compound; space group; functional; remark; onset of direct absorption at 1 per μm [eV]; calculated onset above band gap [eV]; onset of direct absorption at 10 per μm [eV]; direct absorption at 589 nm [per μm]; efficiency of an ideal solar cell 0.5 μm thick by direct absorption [%]
α-PtNa2O3; -; r2SCAN shifted to the HSE06 gap; -; 3.44; 0.23; 3.65; 0.00; 1.5
Gd2CuO4; Cmce; r2SCAN shifted to the HSE06 gap; -; 3.24; 0.62; 3.28; 0.00; 2.1
trigonal tin(II) fluoride; P-3m1; r2SCAN+rVV10 shifted to the HSE06 gap; -; 4.49; 0.47; 4.51; 0.00; 0.0
monoclinic NH4B3O5; C2/c; r2SCAN shifted to the HSE06 gap; -; 8.47; 0.78; 9.23; 0.00; 0.0
triclinic Na2Ni(SeO4)2·2H2O; P-1; r2SCAN+U shifted to the HSE06 gap; -; 5.74; 0.42; 6.32; 0.00; 0.0
rhombohedral Ce3LaCs4S8; R-3m; r2SCAN+rVV10 shifted to the HSE06 gap; -; 2.97; 0.11; 5.24; 0.00; 4.3
monoclinic BiAgGe2O6; C2/c; r2SCAN shifted to the HSE06 gap; -; 3.96; 0.17; 4.42; 0.00; 0.0
monoclinic potassium hexachlorotellurate(IV); -; r2SCAN shifted to the HSE06 gap with spin–orbit coupling; -; 3.37; 0.13; 3.50; 0.00; 1.9
rhombohedral Ca2LiNaF6; R3; r2SCAN shifted to the HSE06 gap; -; 9.22; 0.03; 9.65; 0.00; 0.0
monoclinic Na2RbCsI4; P2/m; r2SCAN+rVV10 shifted to the HSE06 gap; -; 4.69; 0.03; 5.56; 0.00; 0.0
trigonal VCaKCl6; P-31c; r2SCAN+U+rVV10 shifted to the HSE06 gap; -; 3.14; 0.12; 4.79; 0.00; 0.9
rhombohedral CrAlF6; R-3; r2SCAN+U shifted to the HSE06 gap; -; 5.84; 0.22; 8.13; 0.00; 0.0
monoclinic Pb3Rb2Br8; C2/m; r2SCAN+rVV10 shifted to the HSE06 gap; -; 4.19; 0.32; 4.65; 0.00; 0.0
monoclinic CuCr2O7·2H2O; P21/c; r2SCAN+rVV10 shifted to the HSE06 gap; -; 3.51; 0.07; 3.61; 0.00; 1.1
C22H42Cl4N4Pd; C2/m; r2SCAN+rVV10 shifted to the HSE06 gap; -; 4.31; 0.71; 4.56; 0.00; 0.1
trigonal Rb3I2Br; P-3m1; r2SCAN shifted to the HSE06 gap with spin–orbit coupling; -; 4.67; 0.10; 5.71; 0.00; 0.0
monoclinic HoTbNCl3; C2/m; r2SCAN+rVV10 shifted to the HSE06 gap; 4f levels left out; 3.86; 0.82; 4.61; 0.00; 0.1
triclinic VNpLiO6; P-1; r2SCAN shifted to the HSE06 gap; -; 4.90; 1.28; 5.06; 0.00; 0.1
monoclinic FrCl5; C2/m; r2SCAN+rVV10 shifted to the HSE06 gap; -; 3.63; 0.12; 3.74; 0.00; 0.8
rhombohedral HgTl6Br8; R-3; r2SCAN+rVV10 shifted to the HSE06 gap; -; 2.82; 0.19; 3.05; 0.00; 6.2
tetragonal UCd2F8; I-42m; r2SCAN+U shifted to the HSE06 gap; -; 5.84; 2.54; 7.16; 0.00; 0.4
triclinic Rb2BiCl5O20; P-1; r2SCAN shifted to the HSE06 gap with spin–orbit coupling; -; 4.91; 0.01; 5.14; 0.00; 0.0
monoclinic Sn4Sr3BaO12; Pm; r2SCAN shifted to the HSE06 gap; -; 3.79; 0.50; 4.44; 0.00; 0.4
hexagonal YBr2F; P63/mmc; r2SCAN+rVV10 shifted to the HSE06 gap; -; 5.11; 0.16; 6.12; 0.00; 0.0
orthorhombic europium borohydride; Fdd2; r2SCAN shifted to the HSE06 gap; -; 3.05; 0.13; 3.49; 0.00; 3.8
monoclinic C10H10Ag3N3O12S2; Pc; r2SCAN+rVV10 shifted to the HSE06 gap; -; 4.08; 0.14; 4.70; 0.00; 0.0
orthorhombic BaB2S6; Cmce; r2SCAN shifted to the HSE06 gap; -; 3.85; 0.25; 4.37; 0.00; 0.3
GdI3; C2/m; r2SCAN+rVV10 shifted to the HSE06 gap; -; 3.63; 0.13; 4.44; 0.00; 0.8
monoclinic Nb4Ag2O11; Cc; r2SCAN shifted to the HSE06 gap; -; 3.79; 0.15; 3.97; 0.00; 0.4
K3Pa2UN6; C2/m; r2SCAN shifted to the HSE06 gap; -; 3.04; 0.04; 3.12; 0.00; 3.6
Cs3Cd2Br3Cl4; Immm; r2SCAN+rVV10 shifted to the HSE06 gap; -; 3.51; 0.43; 5.34; 0.00; 1.0
monoclinic LiNa2K3TeO6; Cc; r2SCAN shifted to the HSE06 gap; -; 4.89; 0.74; 5.46; 0.00; 0.0